DFT results

[LAK on r2SCAN geometries] Ga-Zn-O in the amorphous phase (Ga:Zn at. ratio 1:1), O atom (of a hydroxyl; neighbours Ga at 1.91 Å (which has 4 O), Zn at 2.03 Å (4 O), Zn at 2.12 Å (4 O); H at 1.027 Å; 1.03 Å from the defect) at interstitial H (charge -1; as a hydroxyl; nearest metals Zn at 2.5 Å, Ga at 2.5 Å, Zn at 2.5 Å, Ga at 2.6 Å and Ga at 3.0 Å) (remark: such values missed their lab check; a learned potential made the glass; metals trap two of the electrons; includes a lasting rearrangement of the glass): C_Q(¹⁷O) = -4.10 MHz, EFG tensor asymmetry = 0.32
[HSE06 ΔSCF on r2SCAN+rVV10 geometries] bare wurtzite ZnO(10-10) surface, N atom (in C2H6N; bonded to 2 C, and to 2 Zn of the surface) of the adsorbed product of the step SiH(NMe2)3 → SiH(NMe2)2* + NMe2*, adsorbed at an areal density of 0.75/nm² (remark: its lab check passed, but had no case like this; the product may have lower forms): N 1s core ionization energy (relative to the vacuum level of the surface with no adsorbate, calibrated using one experimental peak) = 402.86 eV
[DFT-r2SCAN] Ga-Zn-O in the amorphous phase (Ga:Zn at. ratio 5:1), Zn atom (bonded to 4 O; 3.50 Å from the defect) at interstitial H (charge -1; as a hydroxyl; nearest metals Ga at 2.3 Å, Ga at 2.3 Å, Zn at 3.0 Å, Ga at 3.0 Å and Ga at 3.1 Å) (remark: such values missed their lab check; a learned potential made the glass; the structure isn't a minimum in HSE06; metals trap two of the electrons): C_Q (e²qQ/h) of ⁶⁷Zn = 39.4 MHz, EFG tensor asymmetry = 0.42
[PBE0-D3(BJ) on r2SCAN+rVV10 geometries] non-crystalline SiCN hydrogenated to 21 at.% H (cell formula Si₄₆N₃₂C₂₆H₂₈), one HCl molecule, at one cell's bottleneck, in a ring of 10 Si, 6 C and 4 N atoms, centred 1.77 Å from the nearest atom of the undisturbed glass, closest contact H to H 1.42 Å (remark: not checked against measurements; the glass is a bond-switching model; for the intact gas, which may also react with the glass): permeation barrier (highest point on the lowest-barrier path through the glass, relative to the free gas) = 0.74 eV
[DD-r2SCAN] alpha-Al₂O₃, complex formed by a F-on-O substitution and a C-on-O substitution, ground-state structure at each charge state q (remark: the spin is unsure; the supercell may bias an open shell's anisotropy; not checked against measurements): lowest principal elastic dipole moment at charge +1 and E_F = E_v (positive sign: defect expands the lattice) = 4.8 eV, middle principal elastic dipole moment at charge +1, Fermi level at VBM (sign convention: positive expands the crystal) = 7.1 eV, elastic dipole tensor, max. principal value (q = +1, E_F at VBM, > 0 for expansion) = 22.5 eV
[DFT-r2SCAN] In-Ga-O in the amorphous phase (In:Ga at. ratio 3:1), O atom (bonded to 4 In; 2.44 Å from the defect) at two interstitial H from a split H2 (charge 0; as one H on metal and a hydroxyl; the metals nearest to either H are In at 1.9 Å, In at 2.4 Å, Ga at 2.4 Å, In at 2.5 Å and In at 2.9 Å) (remark: not checked against measurements; a learned potential made the glass; with the core hole its sign may differ): ΔE_B(O 1s, initial state) with respect to the pristine-film O average = 0.20 eV, O 1s binding energy shift without final-state effects, relative to the same atom in the absence of the defect = -0.23 eV
[LAK ΔSCF on r2SCAN geometries] amorphous 5:1:6 indium-gallium-zinc oxide, In atom (with a share of the trapped electrons; neighbours O at 2.10, 2.32, 2.35, 2.39 and 2.47 Å; nearest metal Zn at 2.72 Å; 2.86 Å from the defect) at interstitial H (charge -1; as a hydroxyl; nearest metals Zn at 2.6 Å, In at 2.7 Å, Ga at 2.8 Å, In at 2.9 Å and In at 2.9 Å) (remark: not checked against measurements; a learned potential made the glass; it may ionize in a larger cell; metals trap two of the electrons, and in HSE06 such forms are almost never as stable as charge +1; without the cell's charged background, about 0.2 eV higher per unit of positive charge): indium 3d core-level binding energy minus its mean value in the film without defects = -0.57 eV
[DFT-r2SCAN] substitutional Ru on the Al sublattice at the L12 Al₃Sc Σ11[1-10](113) STGB, solute on the most highly compressed Al site, 1.11 nm² of boundary per solute atom (remark: not checked against measurements): solute segregation energy, referenced to a substitutional site in bulk Al₃Sc (negative values favour segregation) = 0.27 eV
[DD-r2SCAN] cubic BAs in #216, vacancy on the As sublattice, total magnetization (μB): 1 for q = 0, 0 for q = -1 (remark: the same atoms are lower as another defect; the spin is unsure; may be a broken-symmetry spin state): (0/−) acceptor level above the valence band = 0.95 eV, (0/−) acceptor level below the conduction band = 0.93 eV
[HSE06 on r2SCAN geometries] amorphous 1:4:1 indium-gallium-zinc oxide, O atom (bonded to 1 In and 2 Ga at 1.84 to 2.09 Å), non-defective cell, melt-quench realization 4 (remark: such values missed their lab check; a learned potential made the glass): C_Q(¹⁷O) = 5.52 MHz
[rev-vdW-DF2] Ge(100)-(2×1):H with one H per dimer Ge, ordered monolayer of the alkene C8H7F9 (Ge-H* + R-CH=CH2 → Ge-CH2CH2R*, R = 1H,1H,2H,2H-perfluorohexyl), areal density 3.13 nm⁻², 2-molecule supercell: no. of gauche bonds in tails = 0 per cell, mean number of adsorbate–substrate bonds = 1 per molecule, average distance from the adsorbate's C to the surface Ge atoms it is bonded to = 2.00 Å
[DFT-HSE06] monoclinic ZrO₂, complex formed by a Nb-on-Zr substitution and a Ge-on-Zr substitution, ground-state structure at each charge state q (remark: not checked against measurements): lowest principal elastic dipole moment at charge +1 and E_F = E_v (positive sign: defect expands the lattice) = -20.4 eV, middle principal elastic dipole moment at charge +1, Fermi level at VBM (sign convention: positive expands the crystal) = -12.0 eV, elastic dipole tensor, max. principal value (q = +1, E_F at VBM, > 0 for expansion) = -1.4 eV
[r2SCAN+rVV10] ZnSnO₃ in the amorphous state, reaction Zn-O + H2 → Zn-H + H-O of one molecule with one Zn-O bond, at one 2.07 Å bond between the attacked Zn (bonded to 4 O) and the leaving O (bonded to 3 Zn and 1 Sn, at 97°, 111° and 125° to the bond), selected for its low transition state (remark: this method missed its lab check on reaction energies; a learned potential made the glass; the search is unsure in glasses with a metal; reducing the cations instead may be far more favourable; includes a lasting rearrangement of the glass): G(products) − G(reactants) at 25 °C with each gas at 1 bar = 1.07 eV, G(products) − G(reactants) at 400 °C with each gas at 1 bar = 1.57 eV, G(products) − G(reactants) at 900 °C with each gas at 1 bar = 2.25 eV
[r2SCAN on r2SCAN+rVV10 geometries] Si(100)(2×1) with 0.5 ML OH and 0.5 ML H paired on each dimer, with OH confined to one side of the row, Cl atom (in Cl3Ge; bonded to Ge; accepting an H bond from O; one of 3 alike) of reacted GeCl4 (split into Cl3Ge (on Si) and Cl (on Si)), adsorbed at an areal density of 0.85/nm² (remark: the surface is metastable, as it has a lower form; includes a rearrangement of the slab; other products may be lower): ground-state q_Bader(Cl) = -0.52 e, net Bader charge of the core-ionized chlorine atom, core-hole charge included = 0.10 e, ΔN_Bader of the adsorbate (core-hole state minus ground state, overestimates charge transfer) = 0.30, CLS_max − CLS_min for Cl 2p3/2 over like atoms (initial state) = 0.22 eV
[transition-state theory with Eckart tunneling on ωB97M-V//ωB97X-D3(BJ)] gas-phase abstraction Rh(MeCp)(chd) + Br → Rh(cyclo[CH2CHCHCHCHCH])(MeCp) + HBr, chd: 1,3-cyclohexadiene (remark: not checked against measurements; overstated, as the saddle lies below the reactants): log₁₀ reaction probability per collision (100 °C, high-pressure limit) = -2.1, log₁₀ reaction probability per collision (200 °C, high-pressure limit) = -2.3, log₁₀ reaction probability per collision (300 °C, high-pressure limit) = -2.4, log₁₀ reaction probability per collision (400 °C, high-pressure limit) = -2.4
[optB86b-vdW on r2SCAN geometries] ScAl in #221, vacancy-assisted Ge migration, Ge substituting for Sc together with an Sc vacancy as the initial state, whose lowest-energy solute-vacancy complex places Ge on an Al site (remark: not checked against measurements; the host rearranges differently round the pair and the lone vacancy): impurity–vacancy binding energy (positive if attractive) = 0.55 eV
[DD-r2SCAN + one-dimensional multiphonon theory with HSE06 coupling] anatase (TiO₂), Fe-on-Ti substitution, total magnetization (μB): 5 for q = -1, 4 for q = -2 (remark: from an extrapolated curve; such values missed their lab check badly, and real capture can be far faster): electron capture cross section by direct multiphonon emission at room temperature for the defect in charge state -1 = 6.7e-16 cm²
[DFT-HSE06] 4H-SiC, complex formed by a Ti-on-Si substitution and a Cl-on-C substitution, ground-state structure at each charge state q (remark: not checked against measurements): relaxation volume in charge state +3 with the Fermi level at the valence band maximum = 14.2 Å^3, defect relaxation volume in charge state +3 at E_F = E_CBM = 15.3 Å^3, dE_f/dε_∥ ((001) biaxial strain, tension positive, charge state +3, E_F = E_VBM) = -608 meV/%, strain derivative of the defect formation energy under uniaxial tension along [100], charge state +3, Fermi level at the VBM = -241 meV/%
[r2SCAN+rVV10//rev-vdW-DF2] C2_ads on iridium (100) (remark: the same calculation in rev-vdW-DF2 missed its lab check): formation energy (reference species: CH₄(g), H₂(g)) = 3.26 eV
[r2SCAN-D4/SMD//B3LYP-D4 with 12 explicit outer waters] reduction [VOF₄(H₂O)]⁻ + H⁺ + e⁻ = [VF₄(OH)(H₂O)]⁻ in aqueous solution (remark: the method's mean absolute error on like measurements is 0.30 V): E°_red (vs. SHE) = 0.26 V
[HSE06 on r2SCAN geometries] Ga-Zn-O in the amorphous phase (Ga:Zn at. ratio 2:1), O atom (bonded to 2 Ga and 1 Zn; 3.64 Å from the defect) at an O vacancy (charge +2; the missing O was bonded to 2 Ga and 1 Zn; nearest metals Zn at 1.9 Å, Ga at 1.9 Å, Ga at 3.0 Å, Zn at 3.3 Å and Ga at 3.5 Å) (remark: such values missed their lab check; a learned potential made the glass): C_Q(¹⁷O) = 5.42 MHz
[r2SCAN on r2SCAN+rVV10 geometries] bare Mo(110) slab, surface Mo atom (bonded to 10 Mo, and to Mo of the adsorbate; 0.1 Å above the adsorbate-free surface's top heavy atom) beside intact adsorbed Mo(C6H6)2, adsorbed at an areal density of 0.89/nm² (remark: partly dissociated, with a bond stretched by over 18%): ground-state q_Bader(Mo) = 0.08 e, net Bader charge of the core-ionized molybdenum atom, core-hole charge included = -0.38 e
[DFT-HSE06] H interstitial near the interface between HfO₂/SiO₂ and Si₀.₅Ge₀.₅(001) strained to Si, d = 1.3 Å from interface 1 (upper Si₀.₅Ge₀.₅(001)/a-SiO₂ interface) into amorphous SiO₂, q = +1: 1 Si neighbours, q = -1: 1 Si neighbours (remark: one site in one model; its rebonding leaves an atom further out short of a bond; not converged with the cell's size; this method missed its lab check): effective U for charge state 0 = -0.28 eV
[RPBE on r2SCAN geometries] NiSi in #62, Ir-on-Si substitution, chemical potentials bounded by the elemental phases or spontaneous vacancy formation, competing compounds not considered (remark: not checked against measurements): heat of solution of bulk iridium at the Ni-rich limit = 1.01 eV, heat of solution of bulk iridium at the Si-rich limit = 1.94 eV